DFT results

We ran ωB97X-D3(BJ) on the activated complex through which MoI4 and BCl3 exchange ligands in the gas phase to form MoClI3 and BCl2I (triplet path, step 2 of 2) and found that its boron–iodine distance for the bond that the reaction forms is 2.19 Å and its B-I Mayer bond order (bond formed by the reaction) is 0.99.